DFT results

- α-GeTe, titanium replacing germanium (TiGe), sublattice concentration 1/16: WC (remark: doubtful: it includes the strain energy of another functional's geometry) energy of substitution -0.17 eV
- tetragonal Ca-Zn compound CaZn₁₁ [I4₁/amd], magnesium replacing zinc (MgZn) (site 1 of 3), sublattice concentration 1/22: DFT (PBEsol) energy of substitution -0.28 eV
- tetragonal Ir-Co-Ni compound IrCo₅Ni [I4mm], gold replacing iridium (AuIr), sublattice concentration 1/5: MACE-MPA-0 (machine-learned potential) energy of substitution 0.55 eV
- rhombohedral copper cobalt titanium sulfide (Cu₂CoTi₃S₈) [R3̄m], phosphorus replacing sulfur (PS) (next to 1 Cu and 3 Ti), sublattice concentration 1/16: DFT (PBEsol) energy of substitution 1.45 eV
- HfNb2B4 [Immm], Ga substituting for B (9-fold site), 1 in 20: MACE-MPA-0 (machine-learned potential) energy of substitution 2.67 eV
- tetragonal Na₂BeGeSe₄ [I4̄], bismuth replacing germanium (BiGe), sublattice concentration 1/4: HSE06 hybrid DFT (remark: doubtful: it includes the strain energy of another functional's geometry) energy of substitution 1.45 eV
- pyrite-type RuO₂, silver replacing ruthenium (AgRu), sublattice concentration 1/8: DFT-LDA (remark: doubtful: it includes the strain energy of another functional's geometry) energy of substitution 3.12 eV
- tetragonal zinc aluminum tin nitride (Zn₃Al₂Sn₃N₈) [P4̄], germanium replacing aluminum (GeAl) (site 2 of 2), sublattice concentration 1/4: MACE-MPA-0 (machine-learned potential) energy of substitution 1.93 eV